Crystal  Symmetry  System  Functional  Remark  Surface energy [J/m²]
(100) Ti$_2$Ir$_3$Ga surface  C2/m, monoclinic  -  DFT (PBEsol)  -  2.40
(102) PtRuP$_8$F$_{24}$ surface  Amm2, orthorhombic  -  r2SCAN+rVV10  perhaps lowered by a distortion  0.11
(01$\bar{1}$2) BaPb$_2$TeSe$_2$ surface  P$\bar{3}$m1, trigonal  -  r2SCAN+rVV10  -  0.37
Li2Ni2Ga2Si  R-3m  (0001) surface, no spin  DFT (PBEsol)  -  0.70
Zr$_2$O$_3$ (zirconium sesquioxide)  P$\bar{4}$m2, tetragonal  (100)-oriented surface  DFT (r2SCAN)  -  1.80
(103) LuY$_9$Co$_8$Al$_6$ surface  Pm, monoclinic  -  DFT (r2SCAN)  -  1.24
Y4O3N2  Cmcm  (132) surface  DFT (r2SCAN)  perhaps lowered by a distortion  1.25
(001) Na$_3$La(O$_2$)$_3$ surface  P1, triclinic  -  DFT (r2SCAN)  -  0.63
(110) Li$_3$Zn$_4$NbS$_8$ surface  P$\bar{4}$, tetragonal  -  DFT (r2SCAN)  -  0.42
MoSb2Te  P-1  (001) surface  DFT (r2SCAN)  -  0.42
(100) sarcopside-type nickel phosphate surface  -  -  r2SCAN+U  -  0.60
(0001) Sn$_4$SbTe$_2$ surface  R$\bar{3}$m, rhombohedral  -  DFT (r2SCAN)  -  0.21
RbScO2  Pna21  (210) surface  DFT (r2SCAN)  may be polar  1.00
HfRuIrIn  P63mc  (10-11) surface  DFT (r2SCAN)  -  1.70
(1$\bar{1}$2) La$_4$Bi$_2$O$_9$ surface  P1, triclinic  -  DFT (r2SCAN)  -  0.55
(120) CdBeTe$_2$ surface  Pna2$_1$, orthorhombic  -  r2SCAN+rVV10  -  0.41
(10$\bar{1}$0) SiB$_5$CP$_5$ surface  P3m1, trigonal  -  r2SCAN+rVV10  may be polar  2.60
(110) HfCo$_{15}$Ga$_{16}$ surface  Fm$\bar{3}$m, cubic  -  DFT (r2SCAN)  -  1.47
Lu2Sn2O7  Fd-3m  (110) surface  DFT (r2SCAN)  -  2.02
(001) Li$_{17}$Mg$_{18}$Ni$_4$ surface  I4/mmm, tetragonal  NSP calculation  DFT (PBEsol)  -  0.43
ErCl$_2$ (erbium dichloride)  F$\bar{4}$3m, cubic  (210)-oriented surface  r2SCAN+D4  -  0.43
(001) Y$_2$ThGe$_2$Te surface  Pmmn, orthorhombic  -  DFT (r2SCAN)  -  0.26
(100) Ba$_4$O(O$_2$)$_3$ surface  C2/m, monoclinic  -  DFT (r2SCAN)  -  0.46
(0001) NiIn$_8$Se$_7$ surface  R3m, rhombohedral  NSP calculation  r2SCAN+rVV10  -  0.24
Ba3Bi4O12  Im-3m  (100) surface  DFT (r2SCAN)  -  0.73
W$_2$B (ditungsten boride)  I4/mcm, tetragonal  (001)-oriented surface  DFT (r2SCAN)  -  3.18
Cu3Al4O8  P21/c  (001) surface  r2SCAN+U  -  1.57
K2HfSi3O9  P63/m  (10-10) surface  DFT (r2SCAN)  -  0.86
(130) ordered Ge$_{0.5}$Si$_{0.5}$O$_2$ surface  C2/c, monoclinic  -  DFT (r2SCAN)  -  1.25
Cs2RbYH6  Fm-3m  (110) surface  DFT (r2SCAN)  -  0.24
(101) BiCu$_2$O$_4$ surface  I4$_1$/a, tetragonal  -  r2SCAN+U+rVV10  may be polar  1.19
(311) YPdCu$_4$ surface  F$\bar{4}$3m, cubic  -  DFT (r2SCAN)  -  1.54